First-principles data

- orthorhombic BaNdFe2O5 (space group Pmma): r2SCAN+U Ba 5p PDOS per atom integrated over occupied states 5.9, band center ε_5p − E_VBM of occupied Ba states -12.50 eV, Nd 5d PDOS per atom integrated over occupied states 1.2, band center ε_5d − E_VBM of occupied Nd states -4.05 eV, Fe 3d PDOS per atom integrated over occupied states 6.0, band center ε_3d − E_VBM of occupied Fe states -4.79 eV
- tetragonal MgGaSn (space group I4mm): r2SCAN absolute value of eQV_zz/h at the gallium nucleus 8.05 MHz, highest-frequency Ga NQR line 4.02 MHz, electric field gradient Vzz at Sn -5.46 ×10²¹ V/m², asymmetry parameter η of the Sn EFG tensor 0.00
- tetragonal Sr2CaAu2 (space group P4/mbm): r2SCAN absolute value of eQV_zz/h at the calcium nucleus 1.39 MHz, highest-frequency Ca NQR line 0.298 MHz
- C16H8N6 (space group P21/c): r2SCAN+rVV10 average electron effective mass 5.40 m_e